Calculated properties

MgZnTe2 [I-42d] | r²SCAN | ρ_calc 4.58 g cm⁻³ | decomposition energy (negative if stable) 14 meV atom⁻¹ | cohesion energy 2.73 eV atom⁻¹
BiInF₈ [C2] | HSE06+D3 | formation enthalpy -2.10 eV atom⁻¹
Ba₅Ru₈O₂₄(O₂)₂ [C2/m] | r²SCAN | magnetization M 0.05 μ_B/atom
CsHfVO₅(201) surface [Pna2₁] | r²SCAN | specific surface energy 0.76 J/m^2
InGa₂O₄F [R3m] | r2SCAN+rVV10 | ρ_calc 5.75 g cm⁻³ | cohesion energy 4.59 eV atom⁻¹
Ca₂Hf₃O₈ [P-1] | HSE | theoretical direct band gap 5.61 eV | ρ_calc 7.21 g cm⁻³
TaNS [P2₁3] | r2SCAN+rVV10 | mean atomic volume 14.2 Å^3/atom
NaSr₃Mn₄O₁₂ [P-3m1], V_{O}⁰ | r²SCAN | vacancy-induced change in total magnetic moment 1 μB